cubic ZnS(110) contacted by MoN(10-10) was studied in r²SCAN+rVV10 with HSE06 band edges (remark: this method failed a lab check: a barrier's change between two metals on one substrate), where its electron barrier height equals 0.82 eV and its hole barrier height equals 2.58 eV.
Within r²SCAN+rVV10 with HSE06 band edges, the Au(001)/NaCl(001) interface is found to have an electron barrier height of 3.43 eV.
CrB/c-BN(110) was studied in r²SCAN with HSE06 band edges (remark: this method failed its lab check), where its electron barrier height equals 3.01 eV and its hole barrier height equals 2.77 eV.
TaC on AlN(000-1) was studied in r²SCAN with HSE06 band edges (remark: this method failed its lab check), where its electron barrier height equals 2.89 eV and its hole barrier height equals 2.72 eV.
Within r²SCAN+rVV10 with HSE06 band edges, the Pd(111)/YF$_3$(001) interface is found to have an electron barrier height of 5.24 eV.
Within r²SCAN+rVV10 with HSE06 band edges, AlAs(110) contacted by Pd$_4$Se(100) (remark: this method failed a lab check: a barrier's change between two metals on one substrate) is found to have an electron barrier height of 1.02 eV and a hole barrier height of 0.96 eV.
Within r²SCAN+rVV10 with HSE06 band edges, the Mo(110)/Ti-terminated PbTiO$_3$(100) interface is found to have an electron barrier height of 0.40 eV.
Within r²SCAN+rVV10 with HSE06 band edges, Au(111) on BaSO4(100) (baryte structure) is found to have an electron barrier height of 3.95 eV.
NbO/BAs(110) was studied in r²SCAN with HSE06 band edges (remark: this method failed its lab check), where its electron barrier height equals 1.63 eV and its hole barrier height equals 0.13 eV.
Within r²SCAN+rVV10 with HSE06 band edges, P63/mmc La(0001) on P3121 BaZnO2(10-10) (remark: this method failed a lab check: a barrier's change between two metals on one substrate) is found to have an electron barrier height of 0.16 eV and a hole barrier height of 3.82 eV.
ScGa$_3$/β-Ga$_2$O$_3$(001) was studied in r²SCAN with HSE06 band edges (remark: this method failed its lab check), where its electron barrier height equals 0.00 eV and its hole barrier height equals 4.19 eV.
Cu$_2$ZnSnSe$_4$(100) contacted by TiAl(110) was studied in r²SCAN+rVV10 with HSE06 band edges (remark: this method failed a lab check: a barrier's change between two metals on one substrate), where its electron barrier height equals 0.05 eV and its hole barrier height equals 0.72 eV.
As measured, Ir on SiC (4H) has a Schottky barrier for electrons of 1.35 eV (film, n-type epilayer, C-V). Within r²SCAN with HSE06 band edges, Ir/3C-SiC(001) (remark: this method failed its lab check) is found to have an electron barrier height of 0.89 eV and a hole barrier height of 1.33 eV.
Within r²SCAN+rVV10 with HSE06 band edges, SrTiN$_2$(001) contacted by Pd$_4$Se(100) (remark: this method failed a lab check: a barrier's change between two metals on one substrate) is found to have an electron barrier height of 0.89 eV and a hole barrier height of 1.03 eV.
Co$_2$Si/CdSe(0001) was studied in r²SCAN with HSE06 band edges (remark: this method failed a lab check: a barrier's change between two contacts on one III–V crystal; this method failed a lab check: a barrier's change between two nitrides or other such compounds on Si or Ge), where its electron barrier height equals -0.56 eV and its hole barrier height equals 1.97 eV.
YIr/6H-SiC(000-1) was studied in r²SCAN with HSE06 band edges (remark: this method failed its lab check), where its electron barrier height equals 1.18 eV and its hole barrier height equals 1.73 eV.